Computed values

| crystal | symmetry | case | method | remark | result | experiment |
|---|---|---|---|---|---|---|
| SrCuCl4 | I4/mcm | - | HSE06 hybrid DFT | not the ground state | magnetic moment 0.17 μB/atom | - |
| orthorhombic silicon disulfide | - | -2.25% [010] uniaxial strain | PBEsol on HSE06 bands + spin-orbit coupling | - | electron mobility at 300 K (mean over directions) 80.44 cm²/(V s); electron mobility at 300 K (along the stress) 85.37 cm²/(V s); electron mobility at 300 K (across the stress, on average) 77.97 cm²/(V s); hole mobility at 300 K (mean over directions) 29.38 cm²/(V s); hole mobility at 300 K (along the stress) 10.95 cm²/(V s); hole mobility at 300 K (across the stress, on average) 38.60 cm²/(V s) | - |
| TaCoGe | P6_3mc | - | HSE12s+SOC | - | calculated band gap 0.00 eV | - |
| TaAu | P4/nmm | +2.4% uniaxial strain along [100], other dimensions held | r2SCAN meta-GGA | - | density of states within about 0.2 eV of the Fermi level 0.710 states/eV per atom; mean Fermi velocity 5.422 10⁵ m/s; energy relative to the unstrained cell 9.140 meV/atom; uniaxial stress, positive in tension 6.045 GPa | - |
| V2MoO8 | Cmm2 | +2% isotropic strain within the (001) plane | CHGNet 0.3.0 (machine-learned potential) | - | energy relative to the unstrained cell 9.257 meV/atom; mean in-plane stress, positive in tension 5.163 GPa | - |
| Sn3S5Se | P31m | +1.5% equibiaxial strain in (0001), other strain components zero | DFT-LDA | - | calculated smallest direct gap 1.253 eV | - |
| RbSrTlCl6 | P312 | at the lattice parameters of CsSrTlCl6 | HSE06 hybrid DFT | - | calculated band gap 3.81 eV | - |
| ZrCo2P2 | I4/mmm | - | MACE-MPA-0 (machine-learned potential) | - | bulk modulus 200 GPa | - |
| GaAl3Sb4 | Cm | - | PET-OMAD-S (machine-learned potential) | - | elastic Debye temperature 259.5 K | - |
| Hf2WSSe5 | P3m1 | - | EV93 | - | density of states within about 0.2 eV of the Fermi level 0.219 states/eV per atom | - |
| LaPdInGa2 | I-4m2 | - | BEEF-vdW | - | density of states within about 0.2 eV of the Fermi level 0.463 states/eV per atom | - |
| Co2HfSi2 | I4/mmm | -2% isotropic strain within the (110) plane | WC | - | density of states within about 0.2 eV of the Fermi level 0.522 states/eV per atom | - |
| CsK3H4S4 | R3m | - | SevenNet-0 (machine-learned potential) | - | elastic Debye temperature 149.8 K | - |
| In2ZnZrN4 | Pm | - | r2SCAN meta-GGA | - | lowest optical phonon at the zone centre (negative if imaginary) 88.87 cm⁻¹ | - |
| 8H-silicon carbide | - | -1.5% [1-100] uniaxial strain | r²SCAN0 | - | calculated smallest direct gap 4.802 eV | unstrained SiC (cubic, F-43m): smallest direct gap 6.0 eV (300 K) |
| Pd4Zn2CdSn | P4/mmm | - | r²SCAN+SOC | - | density of states within about 0.2 eV of the Fermi level 0.366 states/eV per atom | - |